Simulation summary

Crystal; Case; Method; Remark; Result
Hf0.5Zr0.5O2 in the tetragonal P42/nmc structure with Sr replacing 9.38% of the cations, charge-balanced by vacancies on 4.69% of the O sites; fully relaxed, single Zr15Hf14Sr3O61 SQS; DFT-r2SCAN; "not checked against measurements; the tetragonal cell is distorted, and is tetragonal only on average; nearer to cubic than to tetragonal"; calculated band gap (counting any defect levels) 4.22 eV
polar o-phase (Pca21) Hf0.5Zr0.5O2 (100) film with 6 layers of metal ions and vacuum on both sides; spontaneous polarization along c, Hf/Zr/Hf/Zr plane sequence, top and bottom surfaces each with 2 HF added per 26 Å²; LDA on r2SCAN+rVV10 geometries; not checked against measurements; "surface formation energy (mean of both faces, relative to the crystal and free HF at 0 K) -1.06 J m⁻²; relative energy (references: bulk monoclinic P21/c and free HF, 0 K) -236.8 meV per cation; energy of the parent bulk crystal relative to the bulk monoclinic (P21/c) phase 43.3 meV per cation; average adsorption energy E_ads per HF molecule, referenced to the clean slab (negative if favourable) -2.290 eV"